LiCdPSe4 (I-4, no. 82), lithium-site magnesium, sublattice concentration 1/5 | PBEsol | substitution energy: 0.85 eV
CaCu5-type YFe5 | r2SCAN | density of states within about 0.4 eV of the Fermi level: 0.754 states/eV per atom | spin polarisation near the Fermi level: -61.36 % | largest spin moment on one atom: 2.779 μB
In3BiTe4 (I4/mmm, no. 139), neutral tellurium monovacancy (next to 2 Bi and 4 In), 32-atom supercell, referenced to the pure elements | vdW-DF2 (remark: doubtful: it includes the strain energy of another functional's geometry) | formation energy: 0.15 eV
Ba2LaRuO6 (P-1, no. 2), neutral oxygen monovacancy (site 3 of 3), 30-atom supercell, referenced to the pure elements | r2SCAN (remark: not the ground state) | formation energy: 4.45 eV
Au3In2Sb (010) (Cmcm, no. 63), 11.1 Å thick | PET-OMat-S (machine-learned potential) | surface energy: 0.46 J/m2
TaTiSi2 (11-20) (R-3m, no. 166), 7.1 Å thick | PET-OMat-S (machine-learned potential) | surface energy: 1.76 J/m2
TiTaMoAl (P4mm), (110) surface, 9.2 Å film | HSE06 | density of states within about 0.2 eV of the Fermi level: 0.540 states/eV per atom
CuNi2GeO6 (R3, no. 146) | optPBE-vdW | density of states within about 0.4 eV of the Fermi level: 0.438 states/eV per atom | spin polarisation near the Fermi level: -43.28 % | largest spin moment on one atom: 1.382 μB